Computed values

According to r2SCAN+rVV10, triclinic Na2SiTe3 [P-1] has a net moment of 0.0 μB/atom.

According to r2SCAN, monoclinic CsO6TaW [Cm] has a net moment of 0.0 μB/atom.

At the PBEsol level, LiBH4 [Cmc21] shows a net moment of 0.0 μB/atom.

At the PBE0 level, wurtzite BP shows a net moment of 0.0 μB/atom.

At the r2SCAN level, CaY3ScSi3 [P-6c2] shows a net moment of 0.0 μB/atom.

According to r2SCAN, La3Sb [Pm-3n] has a net moment of 0.0 μB/atom.

At the r2SCAN+rVV10 level, rock-salt ThC [Fm-3m] shows a net moment of 0.0 μB/atom.

At the vdW-DF-cx level, HgTaS2 [P-6m2] shows a net moment of 0.0 μB/atom.

At the r2SCAN level, trigonal F6LiRbSi [P3m1] shows a net moment of 0.0 μB/atom.

At the r2SCAN level, orthorhombic Li3NbO4 [Pmn21] shows a net moment of 0.0 μB/atom.

According to r2SCAN, monoclinic F2Na2O5Ta2 [Cm] has a net moment of 0.0 μB/atom.

According to r2SCAN, half-Heusler MgAuSn [F-43m] has a net moment of 0.0 μB/atom.

At the r2SCAN+rVV10 level, PbV2Cl6 [R3] shows a net moment of 0.0 μB/atom.

According to r2SCAN, Mg2SnS4 [Pnma] has a net moment of 0.0 μB/atom.

At the r2SCAN level, tetragonal CaNPd [P4/mmm] shows a net moment of 0.0 μB/atom.

At the vdW-DF3-opt2 level, orthorhombic Be3C5Th4 [Pmm2] shows a net moment of 0.0 μB/atom.

According to r2SCAN, rhombohedral F12Mg4Na3Rb [R3] has a net moment of 0.0 μB/atom.

At the r2SCAN+rVV10 level, HfGeTe4 [Cmc21] shows a net moment of 0.0 μB/atom.

At the r2SCAN level, trigonal Na2O9ThTi3 [P-3c1] shows a net moment of 0.0 μB/atom.

According to rev-vdW-DF2, scheelite-type INaO4 has a net moment of 0.0 μB/atom.

At the r2SCAN level, rhombohedral AlCu4InMn2 [R-3m] shows a net moment of 1.0 μB/atom.

According to r2SCAN, cubic InO [Fm-3m] has a net moment of 0.0 μB/atom.

At the r2SCAN level, trigonal BCaCdMg3 [P-3m1] shows a net moment of 0.0 μB/atom.

According to r2SCAN, orthorhombic AuCsSe [Cmcm] has a net moment of 0.0 μB/atom.